Task: estimate the PBEsol+SOC result for the (001) surface plane of USb (uranium antimonide) in Fm$\bar{3}$m (18.3 Å film).
Answer: work function Φ 4.1 eV

Task: estimate the r2SCAN+rVV10 result for a neutral Cu interstitial in K2Cd3SnP4 in P1 (30-atom cell, from the pure elements).
Answer: defect formation energy 1.0 eV

Task: estimate the N12 result for Zr2Sn in I4/mcm.
Answer: N(E) within ~0.4 eV of E$_F$ 0.640 states/eV per atom

Q: What does rVV10 give for sodium replacing indium (Na$_\text{In}$) (6-fold site) in In3 Se4 in R$\bar{3}$m (1 in 12)?
A: The N(E) within ~0.4 eV of E$_F$ is 0.128 states/eV per atom.

Task: estimate the HSE06 result for Mg$_2$GeO$_4$ (magnesium orthogermanate) in Fd$\bar{3}$m.
Answer: calculated energy band gap 5.3 eV
Measurements on Mg2GeO4 (spinel, Fd-3m) find an optical gap of 5.1 eV (film, spectroscopic ellipsometry).

Task: estimate the HSE06 result for a neutral tellurium vacancy defect (Vac$_\text{Te}$) in ordered MoS$_{0.5}$SeTe$_{0.5}$ in R3m (24-atom cell).
Answer: calculated widest DOS gap near the Fermi level E$_F$ 0.817 eV and calculated gap between the highest occupied and lowest unoccupied levels 0.817 eV

Task: estimate the PBEsol result for a (11$\bar{2}$0) slab of Ba2 Ge1 Pd1 (about 9 Å thick (on the ordered crystal's own axes)).
Answer: calculated energy band gap 0.0 eV

Task: estimate the r2SCAN result for chlorine replacing carbon (Cl$_\text{C}$) in Al$_4$CO$_4$ (aluminum tetraoxycarbide) in Cmc2$_1$ (1 in 4).
Answer: substitution energy 3.3 eV

Task: estimate the r2SCAN+D3(BJ)-ATM result for a neutral O vacancy (next to 2 In, 1 Mg and 1 Zn) in MgZnIn4O8 in R3m (28-atom cell, from the pure elements).
Answer: defect formation energy 4.6 eV

Q: What does AM05 give for CrSi2-type niobium digermanide?
A: The N(E) within ~0.4 eV of E$_F$ is 0.354 states/eV per atom.

Task: estimate the rVV10 result for a sheet of CdSn2I6 in C2/m (1 layer).
Answer: cleaving energy 0.3 J m-2

Q: What does MACE-MPA-0 (machine-learned potential) give for the (010) surface plane of Ba2 Cu3 O5 in Immm (3.9 Å film)?
A: The γ$_{surf}$ is 0.5 J m-2.

Task: estimate the r2SCAN result for phosphorus replacing oxygen (P$_\text{O}$) (next to 1 Nb) in wolframite indium niobate (1 in 16).
Answer: M$_{tot}$ per cell 1 μ_B and maximum local spin moment 0.476 μ_B

Q: What does vdW-DF-C09 give for a neutral oxygen vacancy defect (Vac$_\text{O}$) (4-fold site) in O4 W1 Y1 in Cmmm (24-atom cell, from the pure elements) (remark: doubtful: it includes the strain energy of another functional's geometry)?
A: The defect formation energy is 4.6 eV.

Task: estimate the HSEsol result for the (11$\bar{2}$0) surface plane of Co1 Ni3 in P$\bar{6}$m2 (7.4 Å film) (remark: doubtful: the cells may be in different spin or electronic states, so their differences needn't come from the stated change).
Answer: N(E) within ~0.2 eV of E$_F$ 0.243 states/eV per atom, degree of spin polarisation around E$_F$ -5.03 % and maximum local spin moment 2.272 μ_B

Q: What does r2SCAN+D3(BJ)+SOC give for Ti2Sn in P63/mmc?
A: The N(E) within ~0.4 eV of E$_F$ is 0.744 states/eV per atom.

Q: What does HSE06 give for ordered PbSe$_{0.375}$Te$_{0.625}$ in P$\bar{4}$m2?
A: The calculated widest DOS gap near the Fermi level E$_F$ is 0.781 eV and the calculated gap between the highest occupied and lowest unoccupied levels is 0.781 eV.

Q: What does r2SCAN give for a neutral Li-on-Zn antisite in Li4ZnN2 in R-3m (28-atom cell)?
A: The calculated widest DOS gap near the Fermi level E$_F$ is 1.478 eV and the calculated gap between the highest occupied and lowest unoccupied levels is 0.000 eV.

Q: What does PBEsol give for copper replacing platinum (Cu$_\text{Pt}$) (site 2 of 4) in Nb1 Pt9 Zr2 in P4/mmm (1 in 18) (remark: doubtful: the average over energy may be far from the value at the Fermi level itself, and can even change the other way)?
A: The N(E) within ~0.4 eV of E$_F$ is 0.799 states/eV per atom.

Task: estimate the HSE12 result for Cr3 Ru1 V4 in Pmmm.
Answer: N(E) within ~0.4 eV of E$_F$ 0.472 states/eV per atom

Task: estimate the r2SCAN+rVV10 result for cadmium replacing aluminum (Cd$_\text{Al}$) (next to 5 Al, 8 Cu and 1 Zr) in Al5 Cu7 Zr1 in Cm (1 in 10).
Answer: N(E) within ~0.4 eV of E$_F$ 0.288 states/eV per atom

Task: estimate the PBEsol result for SrCa3Ir2Au2In8 in Cm.
Answer: volume per atom 23 Å3/atom

Q: What does r2SCAN+SOC give for neutral interstitial scandium (Sc$_\text{i}$) in Ga1 N1 Sc2 Zr1 in P4/mmm (40-atom cell, from the pure elements) (remark: doubtful: it includes the strain energy of another functional's geometry)?
A: The defect formation energy is 4.7 eV.

Task: estimate the PBEsol result for the (101) surface of Nb4CrSi3 in I4/mcm (6.6 Å film) (remark: doubtful).
Answer: work function Φ 4.1 eV